Simulation summary

| crystal | symmetry | system | functional | remark | result |
|---|---|---|---|---|---|
| aminated monoclinic HfO2(001), with 3.8 bridging NH2 and 3.8 bridging OH per nm² | - | band of the scissor of NH2 bonded to two Hf (4 modes per cell), 1.1 nm² cell | r2SCAN+rVV10 | such values missed their lab check in r2SCAN+rVV10 | harmonic wavenumber (intensity-weighted mean) 1561 cm-1; harmonic wavenumber with D in place of H 1150 cm-1 |
| Rh(111) with 4.0 F per nm² on its terrace | - | etch step *RhF + *F → RhF2(g) (the Rh is an adatom, and takes F from the terrace), 0.99 nm² cell | r2SCAN+rVV10 | not checked against measurements; r2SCAN+rVV10's magnetism here may be an artefact; the open-shell product is less sure | desorption energy of the gaseous product 3.40 eV |
| beta-gallium oxide | C2/m, no. 12 | F_O-Mg_Ga complex, in its lowest form at each charge | DD-r2SCAN | not checked against measurements | transition level above valence band (+1/0) 1.25 eV; pressure coefficient of the transition level's height above the valence band (+1/0) -9 meV/GPa; pressure coefficient of the transition level's depth below the conduction band (+1/0) 53 meV/GPa |
| BN adsorbed at the Si-terminated (011) face of MnP-structured RhSi, with axes b < a < c | - | - | optB88-vdW//rev-vdW-DF2 | the same calculation in rev-vdW-DF2 missed its lab check | formation energy (against BH3(g), NH3(g) and H2(g)) -0.46 eV |
| CuAu-I ordered InGaAs2 | P-4m2 | interstitial As, In and Ga in alternate (001) planes (the real alloy is mostly random), charge +1, atom: In with 4 As at 2.63 to 2.69 Å, 4.1 Å from the defect | PBEsol ΔSCF on r2SCAN geometries | such values missed their lab check, which had only other elements; one k-point can split like atoms by about 0.3 eV | core-level In 3d binding-energy shift (relative to the perfect crystal) 0.28 eV |
| amorphous SiO2 with 4.1 OH per nm² | - | MoCl5 adsorbed on a full inhibitor layer of tris(dimethylamino)(methyl)silane (bound by SiMe(NMe2)3 + H* → SiC5H15N2* + C2H7N; 1.4 per nm²), less one molecule per cell,, 1.45 nm² cell, gas at 10 Pa | transition-state theory on rev-vdW-DF2//r2SCAN+rVV10 | not checked against measurements; one patch of a glass that a learned potential made; the slab has a lower form; with estimated vibrations | log10 of the equilibrium fractional coverage by the intact molecule, ignoring reactions (400 °C) -6.2 |
| Si2N• center near the Si3N4/Si(001) interface | - | 0.1 Å into the Si from interface 2, total charge +1, reaction: N-H → bare N + H in a nearby bond | r2SCAN + harmonic transition-state theory | one path at one site in one model; the products have a lower arrangement; a carrier stays in the bands, so the reacting atoms have another charge; only H's modes are counted; no tunnelling; not checked against measurements | kinetic isotope effect on the reverse rate, hydrogen over deuterium (at 125 °C) 1.5; kinetic isotope effect on the reverse rate, hydrogen over deuterium (at 400 °C) 1.4 |
| clean copper (111) versus OH-terminated amorphous HfO2 (6.7 OH/nm²) | - | initial uptake of HfI4 after the inhibitor bis(dimethylamino)dimethylsilane (100 Pa; a full layer wherever it stays), precursor at 10 Pa | transition-state theory on optB88-vdW//r2SCAN+rVV10 (no better than guessing on published processes) | r2SCAN+rVV10 missed its lab check on sticking probabilities; first steps on ideal surfaces, not a film's selectivity; one patch of a glass that a learned potential made; this approach missed its lab check on selectivity; uptake on Cu(111) may be too high; uptake on HfO2 may be too high | log10 of the uptake rate on Cu(111) over that on HfO2 (150 °C) 0.0; log10 of the uptake rate on Cu(111) over that on HfO2 (250 °C) 0.0; log10 of the uptake rate on Cu(111) over that on HfO2 (350 °C) -0.7 |